First-principles data

PET-OMat-S (machine-learned potential) run on VMnCo4Ga2 (R-3m), neutral Ga vacancy, 32-atom cell, from the pure elements finished: E_f = 2.88 eV
r2SCAN+D3(BJ) run on WMoS2Te2 (Pm) finished: lattice parameter a = 5.805 Å, lattice constant b = 3.350 Å, cell parameter along the c axis = 6.857 Å, density = 7.777 g/cc, mean nearest-neighbour (NN) spacing = 2.513 Å, lattice parameter β (conventional cell) = 106.4 degrees
r2SCAN run on HfZrCSi (P4/mmm), (110) surface, 12.5 Å film finished: mean nearest-neighbour (NN) spacing = 2.417 Å, film thickness t from the outermost nuclear positions = 11.02 Å, minimum atomic pair distance r_min = 2.228 Å
r2SCAN run on Hf4MoPd (P4/mmm), (110) surface, 11.7 Å film finished: mean nearest-neighbour (NN) spacing = 2.787 Å, film thickness t from the outermost nuclear positions = 9.331 Å, minimum atomic pair distance r_min = 2.711 Å
HSE06 run on SnSb2Te4 (R-3m, #166), Sn-site Co (CoSn), substitution level 1/4 (remark: doubtful: the moment doesn't fit the electron count, so bands are partly filled on this k-mesh) finished: calculated widest DOS gap near the Fermi level E_F = 0.556 eV, calculated occupied-unoccupied gap = 0.000 eV, total magnetic moment per cell = 2.001 Bohr magnetons, max. atomic spin moment m_s = 1.866 Bohr magnetons
r2SCAN run on Na4RbI5(0 1 0) slab (C2/m, #12), d_slab = 6.9 Å finished: E_surf = 0.22 J/m2
HSE06 run on ScY3O6 (R-3, #148), O-site S (SO) (site 1 of 2), 8.33% S doping finished: lattice parameter a = 9.673 Å, cell parameter along the c axis = 10.97 Å, mean distance between the dopant and its 4 nearest neighbours = 2.544 Å, atomic volume change ΔΩ/Ω_0 = 5.369 %
PBEsol run on NbRh4Al5 (P4/mmm), (110) surface, 8.3 Å film finished: work function φ = 4.75 eV
HISS+SOC run on InPt2SrSb(0 1 0) slab (P2_1/m, #11), d_slab = 6.8 Å finished: calculated energy gap = 0.00 eV
DD-PBE0 run on Mo3WS4Se4 (P-6m2, #187), neutral Se-on-Mo antisite defect (SeMo) (next to 6 S), supercell of 36 atoms finished: calculated occupied-unoccupied gap = 0.000 eV
MACE-MPA-0 (machine-learned potential) run on Li2SnGeS4 (Cm), Si substituting for Ge, 1 in 4 finished: substitution energy E_sub = -0.96 eV
MACE-MPA-0 (machine-learned potential) run on Sn2Al2Au4SrBa (Imma, #74) finished: V/N = 24.6 A^3/atom
HSE06 run on β-Li3TaO4 (C2/c), Pt substituting for Li (site 3 of 3), 1 in 12 finished: lattice parameter a = 8.259 Å, lattice constant b = 8.457 Å, cell parameter along the c axis = 9.906 Å, mean distance between the dopant and its 6 nearest neighbours = 2.373 Å, atomic volume change ΔΩ/Ω_0 = 5.752 %
mBEEF run on ZrTaC2 (Pmmn), (010) surface, 6.8 Å film finished: work function φ = 3.47 eV
vdW-DF2 run on CsAgCl3 (I4/mmm), K substituting for Cs, 1 in 6 finished: mean density of states in a window of roughly ±0.4 eV centred on E_F = 0.280 states/eV per atom
HSE06 run on W2VSi6(0 0 1) slab (C222, #21), d_slab = 12.9 Å finished: mean density of states in a window of roughly ±0.2 eV centred on E_F = 0.293 states/eV per atom
r2SCAN+D3(BJ)-ATM+SOC run on Al6As5Sb (P-4m2, #115), Al-site Sn (SnAl) (site 3 of 3), substitution level 1/12 (remark: doubtful: it includes the strain energy of another functional's geometry) finished: substitution energy E_sub = 1.75 eV
PBEsol run on Zr2AsN, (110) thin film, ~8 Å thick ({100} of the parent cubic lattice), outermost As replaced by C finished: mean nearest-neighbour (NN) spacing = 2.293 Å, height difference Δz between the highest and lowest atoms = 4.857 Å, nearest-neighbour separation between a substitutional atom and the host film = 2.338 Å
r2SCAN run on Ni6VSi (P4/mmm, #123), neutral Ni-on-Si antisite defect (Ni_{Si}), supercell of 32 atoms finished: mean outward relaxation of the nearest neighbours around the defect = 0.018 Å, maximum host-atom displacement Δr_max = 0.032 Å
PBEsol run on AlGa2Y6 (P-62m, #189) finished: compression modulus = 57 GPa
SevenNet-0 (machine-learned potential) run on RhSr2BaO5 (Immm, #71) finished: V/N = 15.7 A^3/atom
r2SCAN run on Ti2LaKO6 (P4/mmm, #123), O-site N (NO) (site 3 of 3), substitution level 1/24 finished: substitution energy E_sub = 5.63 eV
HSE06 run on SnGe5Si8 (Cm), neutral Sn-on-Ge antisite (next to 1 Ge, 1 Si and 2 Sn), 28-atom cell, from the pure elements (remark: doubtful: it includes the strain energy of another functional's geometry) finished: E_f = 0.62 eV
HSE06 run on half-Heusler PdTiGe, neutral Pd vacancy (VPd), supercell of 48 atoms finished: calculated widest DOS gap near the Fermi level E_F = 0.499 eV, calculated occupied-unoccupied gap = 0.499 eV